Simulation summary

cubic Nb₆PdGa [Pm3̄], neutral palladium-on-gallium antisite defect, supercell size: 32 atoms | DFT (r2SCAN) | density of states within about 0.4 eV of the Fermi energy: 1.071 states/eV per atom
tetragonal Mg₂La₂Sb₂N [I4/mmm] | hybrid DFT (HSE06) | density of states within about 0.4 eV of the Fermi energy: 0.283 states/eV per atom